Simulation summary

| Compound | Space group | Case | Functional | Remark | Result |
|---|---|---|---|---|---|
| NbS3-HP | P21/m | r2SCAN structure, axes b < a < c | GGA-PBEsol | without dispersion, so weakly bound layers or chains may lie too far apart | resistivity-mean free path product ρλ in the constant-λ approximation (from the orientationally averaged conductivity) 66.7 ×10⁻¹⁶ Ω m² |
| wurtzite-structure AlN containing 12.5 at.% zinc and 4.17 at.% molybdenum relative to total cations | - | 0 GPa, Al$_{40}$Zn$_{6}$Mo$_{2}$N$_{48}$ quasirandom supercell, single configuration | r2SCAN+rVV10 | - | CN_eff(N) 3.9; average bond length l$_{av}$ of N 1.898 Å |
| amorphous multicomponent oxide with In, Ga and Zn cations in a mole ratio of 2:3:1 | - | In atom (bonded to 6 O; 3.97 Å from the defect) at an O vacancy holding one H (charge -1; as H on metal; the missing O was bonded to 2 In, 1 Ga and 1 Zn; nearest metals In at 1.5 Å, In at 1.8 Å, In at 2.6 Å, In at 2.8 Å and Ga at 3.4 Å) | r²SCAN | not checked against measurements; a learned potential made the glass; metals trap two of the electrons, and in HSE06 such forms are almost never as stable as charge +1; without the cell's charged background, about 0.2 eV higher per unit of positive charge; with the core hole its sign may differ | ΔE$_{B}$(In 1s, initial state) with respect to the pristine-film In average -0.15 eV; ΔE$_{B}$(In 1s, initial state) with respect to the same site in the defect-free cell 0.02 eV |
| disordered RuO2 layer on Ru(0001), with 3.8 OH per nm² (a model of ruthenium's native oxide) | - | reaction RuO4 → RuO3* + O*, 1.57 nm² cell | RPBE//r2SCAN+rVV10 | r2SCAN+rVV10 missed its lab check on barriers; a structure isn't fully relaxed; includes a rearrangement of the surface; its electronic state is in doubt; one patch of a glass that a learned potential made | activation energy from the adsorbed state 0.38 eV |
| the 180° domain wall on (31-40) in wurtzite ZnS | - | an IDB* with a kink every 3½ cells, whose step moves those kinks, at +4% biaxial strain across the polar axis | r2SCAN+rVV10 | - | mean Zn bond length inside a domain 2.371 Å; mean Zn bond length at the domain wall 2.373 Å; average Zn bond length at the saddle point of domain-wall motion 2.382 Å |
| HfI$_{4}$ on clean monoclinic WO$_{3}$(001) | - | associative (non-dissociative) adsorption at 0.92 nm⁻² | rev-vdW-DF2//r2SCAN+rVV10 | not checked against measurements | energy of adsorption, negative when adsorption is favorable -1.50 eV |
| cubic carbon | Fd$\bar{3}$m, No. 227 | $\mathrm{Va_{C}}$, charge +1, spin 1/2, about C2v symmetry, nucleus: C with 4 C at 1.48 to 1.55 Å, 1.48 Å from the atom with the most spin, mean of 2 alike | DD-PBE0 on HSE06 geometries | - | isotropic ¹³C hyperfine coupling constant -11.3 MHz; dipolar part of the ¹³C hyperfine interaction, (A∥ − A$_{iso}$)/2 2.12 MHz; spin-up minus spin-down electron count in the atom's Voronoi cell 0.005 electrons |
| amorphous InGaZnO$_{4}$ generated with a cooling rate of 270 K/ps | - | In atom (bonded to 4 O; 2.98 Å from the defect) at an O vacancy holding one H (charge -1; as H on metal; the missing O was bonded to 2 In and 2 Ga; nearest metals Ga at 1.8 Å, Ga at 2.3 Å, In at 2.5 Å, Zn at 3.4 Å and In at 3.5 Å) | r²SCAN | not checked against measurements; a learned potential made the glass; the structure isn't a minimum in HSE06; it may ionize in a larger cell; metals trap two of the electrons, and in HSE06 such forms are almost never as stable as charge +1; includes a lasting rearrangement of the glass; without the cell's charged background, about 0.2 eV higher per unit of positive charge; with the core hole its sign may differ | ΔE$_{B}$(In 1s, initial state) with respect to the pristine-film In average -0.02 eV; ΔE$_{B}$(In 1s, initial state) with respect to the same site in the defect-free cell -0.08 eV |
| zinc-blende gallium(III) arsenide | - | $\mathrm{P_{Ga}}$, neutral charge state | r2SCAN + T-matrix and Boltzmann transport | this method missed its lab check | κ$_{lat}$(300 K) at a defect concentration of 1×10¹⁷ cm⁻³ 42.2 W/mK; κ$_{ph}$ (T = 300 K, n$_{def}$ = 1 × 10¹⁸ cm⁻³) 39.8 W/mK; κ$_{lat}$(300 K) at a defect concentration of 1×10¹⁹ cm⁻³ 30.7 W/mK; κ$_{ph}$ (T = 300 K, N$_{def}$ = 1 × 10²⁰ cm⁻³) 16.2 W/mK; phonon heat conductivity for 1 × 10²¹ defects per cubic centimeter at 300 K 5.08 W/mK |
| oxygen vacancy (V_O) in amorphous indium zinc oxide with In:Zn = 2:1 | - | model 4 (168 atoms/cell) | HSE06 (relaxed in HSE06) + transition-state theory with r2SCAN prefactors | a learned potential made the glass; not checked against measurements | log₁₀(D / cm² s⁻¹) in charge state +2 at 100 °C -16.6; log₁₀(D / cm² s⁻¹) in charge state +2 at 200 °C -13.3; log₁₀(D / cm² s⁻¹) in charge state +2 at 300 °C -11.1; log₁₀(D / cm² s⁻¹) in charge state +2 at 400 °C -9.6 |
| surface step Ir(CH$_{2}$CHCH$_{2}$)* + O* → Ir(CH$_{2}$CHCH)* + OH* on the (211) face of iridium | - | - | harmonic transition-state theory on RPBE//rev-vdW-DF2 | - | log10 of the forward rate constant in s⁻¹ at 200 °C, per site at unit coverages -3.1; log10 of the forward rate constant in s⁻¹ at 300 °C, per site at unit coverages -0.3; log10 of the forward rate constant in s⁻¹ at 400 °C, per site at unit coverages 1.6; log10 of the reverse reaction rate per site in s⁻¹ at unit coverages and 300 °C 0.5 |
| Cu | Fm-3m | solute Sn on the (111) surface, unreconstructed, with the A step (close-packed, with a square microfacet), on the vicinal (557) surface with terraces 12.4 Å wide, one Sn per 7.6 Å of step, with Sn in place of a step-edge Cu atom | GGA-PBEsol | - | height relative to the unrelaxed step edge 0.25 Å; lateral offset from the unrelaxed step edge toward the lower terrace 0.11 Å; nearest Sn–Cu separation 2.60 Å |
| orthorhombic disilicon dinitride oxide | Cmc2$_{1}$, No. 36 | $\mathrm{O_{N}}$, in the q = -1 charge state | r²SCAN | such values missed their lab check | initial-state chemical shift of the nitrogen 1s binding energy, referenced to the perfect lattice, for the atom with the higher value of 2 distinct kinds lying 3.1 Å from the centre of the defect -0.50 eV; initial-state N 1s BE shift vs. pristine bulk (one atom, 3.3 Å from defect center) -0.41 eV; initial-state O 1s BE shift vs. pristine bulk (one atom, 3.4 Å from defect center) -0.78 eV; initial-state N 1s BE shift vs. pristine bulk (one atom, 3.4 Å from defect center) -0.92 eV |
| yuanjiangite (AuSn) | - | monocrystalline with (10$\bar{1}$1) top facet, current flow in the plane of that facet and normal to [$\bar{1}$2$\bar{1}$0], zero surface specularity | r2SCAN + a Boltzmann size-effect model | not checked against measurements; its bulk resistivity comes from a calculation that missed its lab check | resistivity of a 5 nm wide square wire at 295 K 37.5 uOhm cm; resistivity of a 10 nm wide square wire at 295 K 24.8 uOhm cm; resistivity of a 20 nm wide square wire at 295 K 18.5 uOhm cm |
| polar orthorhombic (Pca21) Hf0.5Zr0.5O2 with Y on 6.25% of the cation sites and compensating vacancies on 1.56% of the O sites | - | (001) film at -1% biaxial strain, one quasi-random Hf15Zr15Y2O63 cell, uniform polarization reversal with oxygen crossing the cation planes, through Pbcm | r2SCAN+rVV10 | - | mean anion displacement relative to the cations 0.703 Å; mean effective charge of an anion over its switching displacement -1.99 e |
| gaseous GaMe2(PH3) | - | name: dimethyl(phosphine)gallium | ωB97M-V//ωB97X-D3(BJ) | - | Ga 4p contribution to the orbital from which the electron is removed in vertical ionisation 45 %; Ga 4s contribution to the orbital from which the electron is removed in vertical ionisation 18 %; H 1s contribution to the orbital from which the electron is removed in vertical ionisation 11 %; C 2p contribution to the orbital from which the electron is removed in vertical ionisation 10 %; proportion of the orbital losing an electron on vertical ionization that is not described by the free atoms' occupied shells 9 %; RMS radius of the vertically ionized orbital 2.0 Å |
| bare Si(100), with buckled dimers (p(2×2)) | - | N atom (bonded to 2 C and Ta, and to Si of the surface; N-C 1.49 to 1.50 Å, N-Ta 2.18 Å, N-surface Si 2.00 Å) of intact adsorbed Ta(NMe2)5, coverage 0.85 per nm² | HSE06 ΔSCF on r2SCAN+rVV10 geometries | not checked against measurements; partly dissociated, with a bond stretched by over 18%; at best metastable, as a reacted form is lower | core-level N 1s binding-energy shift (relative to N bonded to 2 C and Ta in gaseous Ta(NMe2)5, 1.45, 1.45 and 1.98 Å from its heavy neighbours) 2.20 eV |
| the reaction CH3Cl* → CH3* + Cl* on Al-terminated θ-CuAl2(001) | - | - | optB88-vdW//rev-vdW-DF2 | not checked against measurements | Δ$_{r}$E for separately adsorbed species -2.09 eV |
| hcp rhenium | P6$_{3}$/mmc, No. 194 | - | GGA-PBEsol | not checked against measurements; the lattice has imaginary phonons at 295 K in one or more functionals | ρ₀λ product along a (constant mean free path approximation) 6.85 ×10⁻¹⁶ Ω m²; ρ₀λ product along c (constant mean free path approximation) 4.47 ×10⁻¹⁶ Ω m²; orientation-averaged ρ₀λ figure of merit in the constant-mean-free-path approximation 5.82 ×10⁻¹⁶ Ω m² |
| gaseous Nb(NH2)4 | - | name: tetraamidoniobium | binary-encounter-Bethe (BEB) theory on Hartree-Fock orbitals with an ωB97M-V threshold | not checked against measurements; Hartree-Fock's electronic state may differ from DFT's | peak value of the total electron ionisation cross-section Q$_{ion}$ 15.5 Å²; energy of the electron-impact ionisation cross-section maximum 76 eV |
| the reaction C2H5* → C2H4* + H* on Ru(10-11) | - | - | r2SCAN+rVV10//rev-vdW-DF2 | not checked against measurements | Δ$_{r}$E for separately adsorbed species -0.56 eV |
| one P adatom on pristine θ-TaN(0001) with Ta termination | - | - | r2SCAN+rVV10 | this method missed its lab check on barriers; the slab's magnetism may be an artefact | minimum activation energy for surface diffusion by hopping 0.639 eV |
| amorphous HfO2 with 6.7 OH per nm² | - | reaction PH3 → PH2* + H* (with the H going to the surface's O), 1.19 nm² cell, gas at 10 Pa | transition-state theory on r2SCAN+rVV10 | this method missed its lab check on sticking probabilities; one patch of a glass that a learned potential made; other bonds change too | Arrhenius activation energy E$_{a}$ with the adsorbed state as initial state, T = 250 °C 0.74 eV; log10(ν / s⁻¹) of the reaction out of the adsorbed state at 250 °C 11.5; decadic logarithm of the rate coefficient in s⁻¹ for reaction out of the adsorbed state at 250 °C 4.4; log10 of the rate constant of the reverse reaction in s⁻¹ at 250 °C 11.5; log10(r$_{fwd}$ / s⁻¹) per site at 250 °C, reverse reaction neglected -1.4 |
| H interstitial in amorphous In-Zn-O (In:Zn = 1:5) | - | E$_{F}$ at CBM, ½H$_{2}$ as reference state, 150-atom structure no. 3 | HSE06 (relaxed in HSE06) | a learned potential made the glass; not checked against measurements | formation energy at the most stable site in charge state +1 -1.11 eV; energy of formation at the most favourable site (charge -1, only the hydride included at -1) 0.20 eV |
| gaseous Sn(OAc) | - | name: (acetato)tin | ωB97X-D3(BJ) | - | r(Sn-O) (center to ligand) 2.234 Å; θ_O-Sn-O 59 degrees |
| the aqueous cleavage of the Si-N bond of Si(NH2)2F-NHSiH3 (a cluster model of silicon nitride) by HF | - | 1 further explicit water, etchant at 1 mol/L, associative path | DLPNO-CCSD(T)/CBS//B3LYP-D4 plus ωB97M-V/SMD solvation | this method missed its lab check; the change with temperature is unreliable; probably overstates the barrier, as another protonated group would leave first; ωB97M-V's Si-N barriers are far below those from measured etch rates | log10 of the Eyring rate constant per bond (s⁻¹) at 80 °C and 1 M etchant -0.7 |
| CH$_{3}$CCH_ad → CH$_{3}$CC_ad + H_ad on PtSi (011) (Si-terminated, axes b < a < c) | - | - | optB88-vdW//rev-vdW-DF2 | not checked against measurements | Δ$_{r}$E for separately adsorbed species 0.45 eV |
| antipolar orthorhombic (Pbca) Hf$_{0.5}$Zr$_{0.5}$O$_{2}$ doped with 6.25 cat.% Ge | - | lattice-matched to the polar phase's (001) plane under -2% biaxial strain, own minimum-energy orientation, cation disorder from a single Hf$_{15}$Zr$_{15}$Ge$_{2}$O$_{64}$ SQS | GGA-PBEsol | not checked against measurements | energy referenced to the polar Pca21 film -10.8 meV per formula unit |
| beta-gallium(III) oxide | C2/m, No. 12 | $\mathrm{Va_{Ga}}$, charge -2, spin 1/2, on the Ga site with 4 O at a mean 1.84 Å, about Cs symmetry, nucleus: O with 4 Ga at 1.87 to 2.10 Å, 2.72 Å from the atom with the most spin, mean of 2 alike | PBEsol on HSE06 geometries | the state is in doubt | ¹⁷O Fermi contact term -1.86 MHz; anisotropic ¹⁷O hyperfine coupling constant b (A∥ = a + 2b) -7.56 MHz; ¹⁷O nuclear quadrupole coupling e²Qq/h -2.18 MHz; spin-up minus spin-down electron count in the atom's Voronoi cell 0.043 electrons |
| polar orthorhombic (Pca21) ZrO2 with Al on 3.12% of the cation sites, Gd on 3.12% of the cation sites and compensating vacancies on 1.56% of the O sites | - | stress-free, one quasi-random Zr30AlGdO63 cell, single domain, axis 1 the long one and 3 along the polarization as counted from fluorite | r²SCAN | not checked against measurements | piezoelectric strain constant d$_{33}$ -2.1 pm/V; piezoelectric strain constant d$_{31}$ -4.7 pm/V; piezoelectric strain constant d$_{32}$ -2.5 pm/V; piezoelectric strain constant d$_{15}$ -3.9 pm/V; piezoelectric strain constant d$_{24}$ 11.0 pm/V; d$_{33,f}$ with in-plane substrate clamping, along c -4.07 pm/V |
| gaseous La(NH2) | - | name: amidolanthanum | B2GP-PLYP-D3(BJ)//ωB97X-D3(BJ) | - | singlet–triplet electronic energy gap (E$_{T}$ − E$_{S}$) 0.32 eV |
| cubic tungsten | Im$\bar{3}$m, No. 229 | In substituting for W at the (112) coherent twin boundary | r²SCAN | not checked against measurements | segregation energy at the site closest to the fault plane (negative = bound) -0.167 eV; segregation energy at the lowest-energy site near the fault (negative = bound) -0.374 eV |